First-principles data

At the HSE06 level, Lu₄C₃ (I4̄3d) shows a computed band gap of 1.23 eV.
At the PBEsol level, FeMn₃B₂ (Fmm2) ((001) plane strained biaxially by +2%, remaining dimensions unchanged) shows a computed band gap of 0.00 eV.
At the HLE17 level, K₄H₃F (I4/mmm) shows a computed band gap of 5.33 eV.
According to HSE12s, Sc₂Pd₂ZnAu (Amm2) has a computed band gap of 0.00 eV.
According to r2SCANh, Cs₂TlVSe₄ (I4̄2m) (-1.5% uniaxial deformation along [110]) has a computed band gap of 2.50 eV.
According to HISS+SOC, MgAu₂O₄ (I4₁/a) has a computed band gap of 3.79 eV.
According to HSE06, Sr2AuO2Cl (R-3m) has a computed band gap of 3.82 eV.
At the r2SCAN+SOC level, Sn2GePb5 (Cmm2) shows a computed band gap of 0.00 eV.
According to HSE06, ordered W₁.₅Mo₁.₅Al (R32) has a computed band gap of 0.00 eV.
According to LDA, ordered MoGe₀.₅Si₁.₅ (Pmm2) (constrained to the Ti₂GeSi₃ lattice) has a computed band gap of 0.00 eV.
According to MS1, AgCd₂GaTe₄ (I4̄2m) (biaxially strained by +0.5% in the (001) plane) has a computed band gap of 0.62 eV.
According to r2SCAN0, ZrGeO₄ (Cmmm) has a computed band gap of 4.27 eV.
According to HSE06, Ga₇P₃As₂Sb₂ (R3m) has a computed band gap of 0.26 eV.
According to LDA, ordered AlP₀.₈₇₅As₀.₁₂₅ (F4̄3m) (constrained to the Ga₈P₇As lattice) has a computed band gap of 1.34 eV.
According to HSE06, ReRh₂ (Cmcm) ((010) plane strained biaxially by +2%, remaining dimensions unchanged) has a computed band gap of 0.00 eV.
According to LDA, α-HgS (biaxially strained by -0.8% in the (112̄0) plane) has a computed band gap of 1.00 eV. In the lab, unstrained HgS (cinnabar (alpha), P3121) shows a band gap of 2.1 eV (direct).